First-principles data

glassy Ti₀.₅Hf₀.₃₇Al₀.₁₃O₁.₉₃₅ by r²SCAN (remark: a learned potential made the glass) → static k value 21.0
glassy Si₀.₈₇Al₀.₁₃O₁.₉₃₅ by r²SCAN (remark: a learned potential made the glass) → static k value 4.14
glassy Sn₀.₄₄Al₀.₃₂In₀.₂₄O₁.₇₂ by r²SCAN (remark: a learned potential made the glass) → static k value 13.7
glassy In₀.₇₃Hf₀.₂₇O₁.₆₃₅ by r²SCAN (remark: a learned potential made the glass) → static k value 18.4
glassy Si₀.₆₉Y₀.₁₂Ca₀.₁Na₀.₀₉O₁.₇₀₅ by r²SCAN (remark: a learned potential made the glass) → static k value 6.45
glassy La₀.₅Sc₀.₅O₁.₅ by r²SCAN (remark: a learned potential made the glass) → static k value 23.7